r2SCAN with HSE06's shift run on Ge44Se35Te21 glass (remark: a learned potential made the glass) finished: refractive index n at λ = 1550 nm = 3.837
r2SCAN+rVV10 run on 61.3La2O3-18.9Al2O3-19.8SiO2 glass (mol%) (remark: a learned potential made the glass) finished: gravimetric density = 5.380 g cm⁻³, E-modulus = 73.945 GPa, ⟨CN_cation⟩ = 5.852, average bond length d_avg = 2.317 Å, energy of formation from the elements = -3.553 eV per atom
r2SCAN+rVV10 run on 77In2O3-23WO3 glass (mol%) (remark: a learned potential made the glass; this method failed its lab check; its conductivities tend to be low) finished: Allen–Feldman thermal conductivity κAF at T = 600 K = 0.839 W m-1 K-1
r2SCAN run on amorphous Al57Si34Sc9 oxide (remark: a learned potential made the glass) finished: form. energy = -3.093 eV per atom
r2SCAN+rVV10 run on 89.5ZrO2-10.5Al2O3 glass (mol%) (remark: a learned potential made the glass) finished: gravimetric density = 5.134 g cm⁻³, E-modulus = 145.828 GPa, ⟨CN_cation⟩ = 6.147, average bond length d_avg = 2.086 Å, energy of formation from the elements = -3.581 eV per atom
r2SCAN run on Ti33.33O66.67 glass, K interstitial defect (K(i)), mean over sites, Fermi level at the valence band's top, against bcc K (remark: the same calculation in HSE06 failed its lab check; a learned potential made the glass) finished: formation energy of the defect with charge +1 = -3.59 eV, formation energy of the defect with charge 0 = -0.72 eV
r2SCAN run on glassy Hf60Cu40 (remark: a learned potential made the glass; this method failed its lab check) finished: overall thermal conductivity λ at 300 K = 4.24 W m-1 K-1, electronic contribution to the thermal conductivity at 300 K = 3.80 W m-1 K-1, lattice thermal conductivity at 300 K = 0.44 W m-1 K-1
r2SCAN+rVV10 run on amorphous Sb58Se42 (remark: a learned potential made the glass) finished: average Z*(Sb) = 1.88 e, average Z*(Se) = -2.60 e
r2SCAN+rVV10 run on amorphous Ge20Sb14Se66 (remark: a learned potential made the glass; this method failed its lab check; its conductivities tend to be low) finished: κAF(300 K) = 0.142 W m-1 K-1, thermal diffusivity coefficient at 300 K = 0.111 mm²/s
r2SCAN+rVV10 run on amorphous Hf80Al20 oxynitride with 50% N (remark: a learned potential made the glass) finished: harmonic phonon specific heat at 100 K = 0.113 kJ/(kg K), harmonic phonon specific heat at 150 K = 0.166 kJ/(kg K), harmonic phonon specific heat at 200 K = 0.210 kJ/(kg K), harmonic phonon specific heat at 250 K = 0.244 kJ/(kg K), harmonic phonon specific heat at 300 K = 0.270 kJ/(kg K), harmonic phonon specific heat at 400 K = 0.304 kJ/(kg K)
r2SCAN with HSE06's shift run on amorphous B70Si22Na8 oxide (remark: a learned potential made the glass) finished: calculated Eg (Tauc) = 7.647 eV, refractive index n at λ = 633 nm = 1.492
r2SCAN+rVV10 run on Al0.59Hf0.26Si0.15O0.999N0.47 glass (remark: a learned potential made the glass) finished: Cahill-Pohl lower limit to the thermal conductivity at 300 K = 1.2 W m-1 K-1, Cahill–Pohl κ_min in the high-temperature limit = 1.5 W m-1 K-1, speed of sound (longitudinal) = 6.38 km s⁻¹, transverse sound velocity = 3.50 km s⁻¹
r2SCAN+rVV10 run on 60Ta2O5-22.4TiO2-17.6HfO2 glass (mol%) (remark: a learned potential made the glass) finished: average Z*(Hf) = 5.35 e, average Z*(O) = -2.53 e, average Z*(Ta) = 6.28 e, average Z*(Ti) = 5.02 e
r2SCAN with HSE06's shift run on 36.1Al2O3-63.9HfO2 glass (mol%) (remark: a learned potential made the glass) finished: calculated Eg (Tauc) = 5.825 eV, refractive index n at λ = 633 nm = 1.900
r2SCAN with HSE06's shift run on amorphous Zn65Ge23Ga12 oxide (remark: a learned potential made the glass) finished: refractive index n at λ = 633 nm = 1.924
r2SCAN+rVV10 run on Ge50Se38Te12 glass (remark: a learned potential made the glass) finished: harmonic phonon specific heat at 100 K = 0.220 kJ/(kg K), harmonic phonon specific heat at 150 K = 0.259 kJ/(kg K), harmonic phonon specific heat at 200 K = 0.277 kJ/(kg K), harmonic phonon specific heat at 250 K = 0.287 kJ/(kg K), harmonic phonon specific heat at 300 K = 0.292 kJ/(kg K), harmonic phonon specific heat at 400 K = 0.298 kJ/(kg K)
r2SCAN+rVV10 run on 65.2In2O3-26.1SnO2-8.7Ga2O3 glass (mol%) (remark: a learned potential made the glass) finished: harmonic phonon specific heat at 500 K = 0.428 kJ/(kg K), harmonic phonon specific heat at 600 K = 0.440 kJ/(kg K)
r2SCAN run on amorphous Al62Hf38 oxide (remark: a learned potential made the glass) finished: static k value = 12.253
HSE06 run on amorphous Sc2O3, electrons trapped by the film itself, mean over sites (remark: this method missed its lab check; a learned potential made the glass; only 1 of 6 sites gave a value) finished: ε_vert(-1→-2) − E_VBM = 5.63 eV, energy separation from the vertical -1 → -2 level up to the conduction band edge = -0.32 eV
r2SCAN run on glassy Fe74Si13B9Zr2Co1Cu1 (remark: a learned potential made the glass) finished: harmonic phonon specific heat at 500 K = 0.483 kJ/(kg K), harmonic phonon specific heat at 600 K = 0.490 kJ/(kg K)
HSE06 run on amorphous Al62Si38 oxynitride with 31% N (remark: a learned potential made the glass) finished: calculated bandgap with tail states = 4.131 eV
r2SCAN run on La18.18Hf18.18O63.64 glass, Na interstitial defect (Na(i)), mean over sites, Fermi level at the valence band's top, against bcc Na (remark: the same calculation in HSE06 failed its lab check; a learned potential made the glass) finished: formation energy of the defect with charge +1 = -3.01 eV, formation energy of the defect with charge 0 = 0.71 eV
r2SCAN+rVV10 run on amorphous Al79Sr21 oxide (remark: a learned potential made the glass) finished: Cahill-Pohl lower limit to the thermal conductivity at 300 K = 1.1 W m-1 K-1, Cahill–Pohl κ_min in the high-temperature limit = 1.4 W m-1 K-1, speed of sound (longitudinal) = 6.43 km s⁻¹, transverse sound velocity = 3.53 km s⁻¹
r2SCAN+rVV10 run on amorphous Al49Si28Hf23 oxide (remark: a learned potential made the glass) finished: optical dielectric constant = 2.96, ε_static = 9.09